Simulation summary

amorphous Si3N4 with 4.3 NH2 and 4.3 NH per nm², reaction N-H* + Ru(EtCp)(dmpd) → N-Ru(EtCp)* + Hdmpd (Ru(EtCp)(dmpd) = (2,4-dimethylpentadienyl)(ethylcyclopentadienyl)ruthenium) at a full inhibitor layer of acetylacetone (enol) (bound by Hacac + NH2* → C5H7O2* + NH3; 3.4 per nm²), less one molecule per cell,, 1.16 nm² cell, gas at 10 Pa
functional: transition-state theory on r2SCAN+rVV10
remark: not checked against measurements; a higher saddle may lie on the way; crowded by its periodic images; from a constrained structure, not a true saddle; its edge-sharing tetrahedra may be unusually reactive; one patch of a glass that a learned potential made; the constraint may raise the top; the slab has a lower form; with estimated vibrations
Arrhenius activation energy at 250 °C, relative to the adsorbed state: 2.93 eV
log10 A (s⁻¹), reaction from the adsorbed state, 250 °C: 14.3
decadic logarithm of the rate coefficient in s⁻¹ for reaction out of the adsorbed state at 250 °C: -14.0

methylated a-SiO₂ (SiOCH model) with 2.8 Si-CH₃ and 1.4 OH per nm², reaction O-H* + RuCpEt(CO)2 → O-RuEt(CO)2* + CpH (RuCpEt(CO)2 = dicarbonyl(cyclopentadienyl)(ethyl)ruthenium) at a full inhibitor layer of bis(dimethylamino)dimethylsilane (bound by SiMe2(NMe2)2 + H* → SiC4H12N* + C2H7N; 0.7 per nm²), supercell area 1.45 nm², p_gas = 10 Pa
functional: transition-state theory on rev-vdW-DF2//r2SCAN+rVV10
remark: not checked against measurements; one patch of a glass that a learned potential made; the slab may have a lower form; with estimated vibrations
Arrhenius activation energy at 250 °C, relative to the adsorbed state: 1.66 eV
decadic logarithm of the rate coefficient in s⁻¹ for reaction out of the adsorbed state at 250 °C: -3.6
decadic logarithm of the reverse reaction rate constant, k in s⁻¹, at 250 °C: 11.2
Ea for desorption of the gaseous product (Arrhenius, 250 °C): 0.64 eV
log10 of the desorption rate constant of the gaseous product in s⁻¹ at 250 °C: 11.4
log10 of the reactive sticking coefficient at 250 °C: -17.1